According to r2SCAN, a Sb atom occupying an Y lattice site in rhombohedral YOF has a QTAIM charge of the Sb atom with the defect in the +2 charge state of 3.03 e and a QTAIM charge of the Sb atom with the defect in the 0 charge state of 2.04 e.